First-principles data

Q: What does GGA-PBEsol give for Li₂HgSiSSe₃ [Cm, No. 8]?
A: The effective mass of electrons is 0.18 mₑ.

Q: What does PET-OMat-S (machine-learned potential) give for Hf₂FeIn [P4/mmm, No. 123]?
A: The B0 is 113 GPa.

Q: What does HSE give for BaAg2AlTe4 [I-42m]?
A: The computed electronic band gap is 0.00 eV.

Task: estimate the PET-OMat-S (machine-learned potential) result for Mg4Pd3Zn [R-3m].
Answer: atomic volume 16.5 Å3/atom

Q: What does GGA-PBEsol give for Ba₂BiBr [R3̄m, No. 166] (-3% (0001) biaxial strain, out-of-plane dimension fixed)?
A: The mean in-plane stress σ∥ (positive = tensile) is -2.012 GPa.

Task: estimate the MACE-MPA-0 (machine-learned potential) result for Sn₇S₅Se₂ [R3̄m, No. 166] (pressure: 4 GPa).
Answer: atomic volume 24.3 Å3/atom

Task: estimate the HSE result for Cs₃SO₄F [I4/mcm, No. 140].
Answer: atomic volume 21.8 Å3/atom

Q: What does vdW-DF-cx give for TaNb₂Si₆ [I2₁2₁2₁, No. 24] (I212121 ordered phase, 67% dissimilar pairs) (remark: doubtful: it includes the strain energy of another functional's geometry)?
A: The total energy with respect to the C222-ordered phase is 0.030 meV/atom.

Q: What does GGA-PBEsol give for YMnGe₂ [Cmcm, No. 63] (remark: not the ground state)?
A: The lowest zone-center optical phonon frequency (negative if imaginary) is 57.99 1/cm.

Task: estimate the OFR2 result for Hf2Fe7 [C2/m].
Answer: net spin moment 1.54 μ_B/atom

Q: What does GGA-PBEsol give for WCrNi₆ [Pmm2, No. 25] (-2% axial strain in the [010] direction)?
A: The computed electronic band gap is 0.00 eV.

Q: What does B3PW91 give for ScB₃N₄ [Amm2, No. 38] (ordered, space group Ima2)?
A: The median ħω of optical transitions is 8.486 eV.